Computed values

Calculations on single Ti adatom on a free-standing pristine 1T-HfS2 monolayer (at the transition state for crossing the sheet) with r2SCAN+rVV10 yield an atom-to-midplane distance of the sheet of 0.53 angstrom, a Bader charge of Ti of 1.36 e, a Ti magnetic moment (Hirshfeld) of 0.14 μ_B, a total magnetisation of 0 μ_B, a r_min(Ti–S) of 2.35 angstrom and a r_min(Ti–Hf) of 2.66 angstrom.